crystal	system	functional	remark	result
GaN(0001), with three Cl for every four top Ga atoms	band of the Ga-Cl stretch of Cl bonded to Ga (3 modes per cell), in-plane cell area of 1.0 nm²	r2SCAN+rVV10	the slab has an unscreened polarization field	mean length of the stretching bonds 2.173 Å; Cartesian force constant between the bond's two atoms (along the bond) 10.9 eV/Å²
low-cristobalite SiO<sub>2</sub>(101) (single-silanol coverage: 4.9 nm⁻²)	band of the O-H stretch of hydrogen-bonded OH bonded to Si (mixed with the antisymmetric C-H stretch of CH3 bonded to N; C-H stretch of CH3 bonded to N; the lower in wavenumber of 2 such; one mode per cell) at the reacting site after the step O-H* + Mo(NMe2)4 → O-Mo(NMe2)3* + HNMe2, in-plane cell area of 1.6 nm²	rev-vdW-DF2	the product may have lower forms	mean length of the stretching bonds 1.014 Å
β-Si<sub>3</sub>N<sub>4</sub>(0001) with surface densities of 6.0 nm⁻² for OH and 6.0 nm⁻² for NH	band of the N-H stretch of hydrogen-bonded NH bonded to two Si (one mode per cell) at the reacting site after the step O-H* + HfCl4 → O-HfCl3* + HCl, in-plane cell area of 1.5 nm²	r2SCAN+rVV10	the product may have lower forms	mean length of the stretching bonds 1.015 Å; Cartesian force constant between the bond's two atoms (along the bond) 40.4 eV/Å²; hydrogen-bond length from H to O 2.04 Å
Ru(0001) with no preadsorbed species	band of the antisymmetric N-H stretch of NH2 bonded to two Ru (2 modes per cell) at the reacting site after the step N2H4 → NH2* + NH2* (N2H4 dissociates at its N-N bond), in-plane cell area of 1.0 nm²	GGA-PBEsol	the product may have lower forms	mean length of the stretching bonds 1.027 Å
Ir(111) with no preadsorbed species	band of the symmetric C-H stretch of CH3 bonded to N (5 modes per cell) at the reacting site after the step Hf(NMe2)4 → Hf(NMe2)3* + NMe2*, in-plane cell area of 1.0 nm²	rev-vdW-DF2	the product may have lower forms	mean length of the stretching bonds 1.111 Å
otherwise H-passivated (110) surface of Si	band of the Ge-H stretch of GeH2 bonded to Ge and Si (2 modes per cell) at the reacting site after the step Ge2H6(g) → Ge2H5* + H* (at two bonded surface atoms (bare Si and bare Si)), in-plane cell area of 1.3 nm²	rev-vdW-DF2	the product may have lower forms	mean length of the stretching bonds 1.545 Å
amorphous InGaZnO<sub>4</sub> surface with 6.9 OH groups per nm²	band of the Ga-O stretch of O bonded to Ga and Hf (mixed with the Hf-O stretch of O bonded to Ga and Hf; one mode per cell) at the reacting site after the step O-H* + HfCl4 → O-HfCl3* + HCl, in-plane cell area of 1.2 nm²	GGA-PBEsol	one small patch, and a learned potential made the glass; the product may have lower forms	mean length of the stretching bonds 1.837 Å